{"formula": "perovskite-type Rh3SmB", "xc": "WC", "D(E) averaged from about 0.2 eV below to about 0.2 eV above EF [states/eV per atom]": 2.094, "spin polarization near EF [%]": 68.54, "maximum local spin moment [μ_B]": 5.250}